1. one S atom on free-standing pristine monolayer 1H-WSe2: r2SCAN+rVV10 (remark: not checked against measurements) further energy gain over its best ordinary site (at a site where it displaces an atom of the sheet, at coarser settings) 0.69 eV